| Compound | Space group | Theory | Magnetic moment [μ_B/atom] |
|---|---|---|---|
| Mg2Tc3Ge | P63/mmc | PBEsol | 0.00 |
| Bi₄Al₅Ir₃O₁₈ | P2 | r2SCAN | 0.00 |
| marcasite-type RuTe₂ | - | r²SCAN+rVV10 | 0.00 |
| CaLaAlSiN4 | Pca21 | HSE06 | 0.00 |
| Mo₈GeSi₁₅ | P4mm | r2SCAN | 0.00 |
| KSnCl₃ | Pna2₁ | r²SCAN+rVV10 | 0.00 |
| WCoSi | Ama2 | r2SCAN | 0.00 |
| RuPt₈ | P3̄1m | r2SCAN | 0.54 |
| Li₆TaSb₁₇O₄₈ | P1 | HSE06 | 0.00 |
| KSn₃₀TcSe₃₂ | P1 | r²SCAN+rVV10 | 0.06 |
| PtZr8P4Se8 | R-3m | r2SCAN | 0.00 |
| CdAl3Sb3Te | Pmm2 | r2SCAN | 0.00 |
| NaSrCdInS₄ | P2/m | r²SCAN+rVV10 | 0.00 |
| Y₂Pd | Pnma | r2SCAN | 0.00 |
| Pd5Ge3 | C2/c | r2SCAN | 0.00 |
| Cs₄NbAlSb₄ | I222 | r²SCAN+rVV10 | 0.00 |
| TiMnCo2Sb2 | I-42d | r2SCAN | 0.50 |
| NiZnSb | P4/nmm | r2SCAN | 0.00 |
| MgHfNb7C6As4 | Pm | r2SCAN | 0.00 |
| Lu2SeS2 | Pbcn | r²SCAN+rVV10 | 0.00 |
| LaAl₂ | P6/mmm | r2SCAN | 0.00 |
| Ba₄PdSe₃ | P6̄m2 | r²SCAN+rVV10 | 0.00 |
| W2Au | Cmme | r2SCAN | 0.00 |
| YBi₂CuO₄Cl₂ | I4̄m2 | HSE06 | 0.00 |
| VMo2S4 | C2/m | r2SCAN | 0.00 |
| 6H-BaGeO₃ | P6₃/mmc | r2SCAN | 0.00 |
| Ag₇GeS₆ | P2₁3 | r2SCAN | 0.00 |
| Rb4Y3BiO8 | P63/mmc | r²SCAN+rVV10 | 0.00 |
| MgSnAs2 | P-4m2 | HSE06+D3 | 0.00 |
| Ba₃Ge₈Si₄O₂₇ | C2 | HSE06 | 0.00 |
| GeS2 | I212121 | r²SCAN+rVV10 | 0.00 |
| K₂HgSe₂ | C2/m | r²SCAN+rVV10 | 0.00 |